{"formula": "monoclinic HfO₂(-111), initially bare, with O replaced by 2 Cl at 0.8 per nm²", "case": "recoil ejection of HfCl from the surface, HfCl (bridging ligands included) given a 19.6 eV kick normal to and out of the surface, 5 Hf-O, 1 Hf-Cl and 1 Cl-Hf bonds to the surface, Hf lying 1.77 Å below the top atom, 1.31 nm² lateral cell, 0 K, one MD run, desorbing fragment = kicked atoms with retained ligands, minus any that broke loose", "xc": "r²SCAN molecular dynamics", "remark": "may be off, as the trajectory didn't conserve energy well", "drag-back force on the escaping fragment at 13.9 fs [eV/Å]": 5.79, "drag-back force on the escaping fragment at 25.55 fs [eV/Å]": 6.95, "drag-back force on the escaping fragment at 41.04 fs [eV/Å]": 6.54, "drag-back force on the escaping fragment at 57.25 fs [eV/Å]": 6.42, "drag-back force on the escaping fragment at 77.99 fs [eV/Å]": 7.05, "drag-back force on the escaping fragment at 108.08 fs [eV/Å]": -7.42}